Computed values

Q: What does MACE-MPA-0+D3(BJ) (machine-learned potential) give for Ga2Al5As7 [C2, No. 5] (C2-type order, 43% pairs of dissimilar atoms)?
A: The volume is 22.8 Å³ per atom.